Computed values

compound; space group; case; theory; result
delta-Al3Ni2; -; +1.5% shear strain between [1-100] and [11-20]; EAM (force field); "E_strain 0.433 meV per atom; shearing stress (τ) 0.687 GPa"
Zr5Cd2C3; R-3m; -; PET-MAD-S 1.6 (machine-learned potential); compression modulus 113 GPa